DFT results

crystal	system	method	result
gaseous MoCpCl(CO)2⁺	doublet, cation of: dicarbonylchloro(cyclopentadienyl)molybdenum	ωB97X-D3(BJ)	Hirshfeld charge of the molybdenum atom 0.52 e; cyclopentadienyl Hirshfeld charge q(Cp) 0.35 e; Hirshfeld charge of the chlorine atom -0.11 e; Hirshfeld charge per carbonyl ligand 0.12 e; unpaired spin population on molybdenum from Hirshfeld analysis 0.66; Cp spin population (Hirshfeld) 0.06
gaseous MoO2Cl2(OH2)	name: aquadichlorodioxomolybdenum	ωB97X-D3(BJ)	Hirshfeld charge of the molybdenum atom 0.86 e; Hirshfeld charge q per single-atom O ligand on the central Mo -0.29 e; Hirshfeld net atomic charge on each chlorine -0.21 e; Hirshfeld charge on the aqua ligand 0.15 e
gaseous MoClBr2⁺	triplet, cation of: dibromochloromolybdenum	ωB97X-D3(BJ)	Hirshfeld charge of the molybdenum atom 0.75 e; Hirshfeld charge of the chlorine atom 0.06 e; algebraically smallest Hirshfeld charge of an individual bromine atom 0.07 e; maximum Hirshfeld partial charge among the Br atoms 0.12 e; unpaired spin population on molybdenum from Hirshfeld analysis 1.81; unpaired spin population on chlorine from Hirshfeld analysis 0.01
gaseous MoOFCl⁺	doublet, cation of: chlorofluorooxomolybdenum	ωB97X-D3(BJ)	Hirshfeld charge of the molybdenum atom 1.20 e; Hirshfeld charge of the oxygen atom -0.14 e; Hirshfeld charge of the fluorine atom -0.13 e; Hirshfeld charge of the chlorine atom 0.07 e; unpaired spin population on molybdenum from Hirshfeld analysis 0.93; unpaired spin population on oxygen from Hirshfeld analysis -0.02